According to r2SCAN meta-GGA, V$_{3}$WRu$_{2}$ (P4/mmm) has an unscreened intraband plasma energy of 4.16 eV, a minimum unscreened ħω_p over polarizations of 3.67 eV, a ħω of the lowest plasmon of 11.43 eV, an α$_{s}$ (opaque sample) of 35 %, a daylight transmittance of a 10 nm film of 12 % and a width of the hyperbolic region of 0.00 eV. According to r2SCAN meta-GGA, Sc2Cu4As5 (I4/mmm) has an unscreened intraband plasma energy of 4.15 eV, a minimum unscreened ħω_p over polarizations of 1.93 eV, a ħω of the lowest plasmon of 17.66 eV, a −ε$_{1}$/ε$_{2}$ at 633 nm of 0.18, an α$_{s}$ (opaque sample) of 42 % and a daylight transmittance of a 10 nm film of 31 %. According to r2SCAN meta-GGA, Sr$_{2}$CaPdPt$_{6}$B$_{2}$ (R$\bar{3}$m) has an unscreened intraband plasma energy of 2.86 eV, a minimum unscreened ħω_p over polarizations of 2.41 eV, a ħω of the lowest plasmon of 21.18 eV, a −ε$_{1}$/ε$_{2}$ at 633 nm of 0.46, an α$_{s}$ (opaque sample) of 41 % and a daylight transmittance of a 10 nm film of 33 %. According to r2SCAN meta-GGA, Mg$_{6}$RhSb$_{2}$ (P$\bar{6}$2m) has an unscreened intraband plasma energy of 4.18 eV, a ħω of the lowest plasmon of 13.50 eV, a −ε$_{1}$/ε$_{2}$ at 633 nm of 0.03, an α$_{s}$ (opaque sample) of 47 %, a daylight transmittance of a 10 nm film of 34 % and a width of the hyperbolic region of 0.00 eV.